DFT results

| formula | method | remark | result |
|---|---|---|---|
| two H at a single O vacancy site in amorphous In Ga Zn oxide with In, Ga and Zn in the atomic ratio 3:2:1 | HSE06 hybrid DFT | a learned potential made the glass; not checked against measurements; the RPA puts such levels lower in energy | std. dev. of the charge-state transition level ε(+2/0) over sites 0.18 eV; site-to-site variation (standard deviation) of the +2/0 level, after any energetically favourable hop at each charge 0.24 eV |
| N_O in amorphous In-Ga-Zn-O (In:Ga:Zn = 1:4:1) | r2SCAN meta-GGA | a learned potential made the glass; not checked against measurements, and a related check on crystals missed; a single hole may be bound too weakly | std. dev. of the charge-state transition level ε(+1/0) over sites 0.36 eV; std. dev. of the charge-state transition level ε(0/-1) over sites 0.37 eV; intersite standard deviation of the height of the (+1/0) level above the top of the valence band 0.33 eV; intersite standard deviation of the height of the (0/-1) level above the top of the valence band 0.33 eV |
| an O vacancy in amorphous Ga-Zn oxide (Ga:Zn = 1:1) | r2SCAN meta-GGA | a learned potential made the glass; not checked against measurements; the RPA puts such levels lower in energy | std. dev. of the charge-state transition level ε(+2/0) over sites 0.41 eV; site-to-site variation (standard deviation) of the +2/0 level, after any energetically favourable hop at each charge 0.33 eV; σ_sites of the +2/0 transition level, both charges at a single site 0.34 eV |
| F_O in amorphous In-Ga-Zn-O (In:Ga:Zn = 1:3:2) | r2SCAN meta-GGA | a learned potential made the glass; not checked against measurements; some of its traps are shallow in r2SCAN, and may ionise in a larger cell | std. dev. of the charge-state transition level ε(+1/-1) over sites 0.16 eV |
| interstitial H in amorphous In-Ga-Zn-O with an In:Ga:Zn atomic ratio of 10:1:1 | r2SCAN meta-GGA | a learned potential made the glass; not checked against measurements; the RPA puts such levels lower in energy | standard deviation over sites of the (+1/-1) transition level (only hydride configurations counted for charge -1) 0.17 eV |
| hydrogen interstitial defect in a-In-Zn-O, In/Zn = 1/3 | HSE06 hybrid DFT | a learned potential made the glass; not checked against measurements; the RPA puts such levels lower in energy; some of its traps are shallow in r2SCAN, and may ionise in a larger cell | std. dev. of the charge-state transition level ε(+1/-1) over sites 0.21 eV; site-to-site variation (standard deviation) of the +1/-1 level, after any energetically favourable hop at each charge 0.21 eV; standard deviation over sites of the (+1/-1) transition level (only hydride configurations counted for charge -1) 0.16 eV |
| amorphous InGaZnO4 containing an O_i defect | HSE06 hybrid DFT | a learned potential made the glass; not checked against measurements, and a related check on crystals missed | std. dev. of the charge-state transition level ε(0/-2) over sites 0.21 eV; intersite standard deviation of the height of the (0/-2) level above the top of the valence band 0.25 eV |
| substitutional N at the O site in amorphous In2O3 | r2SCAN meta-GGA | a learned potential made the glass; not checked against measurements, and a related check on crystals missed; a single hole may be bound too weakly | std. dev. of the charge-state transition level ε(+1/0) over sites 0.41 eV; std. dev. of the charge-state transition level ε(0/-1) over sites 0.36 eV; intersite standard deviation of the height of the (+1/0) level above the top of the valence band 0.44 eV; intersite standard deviation of the height of the (0/-1) level above the top of the valence band 0.37 eV |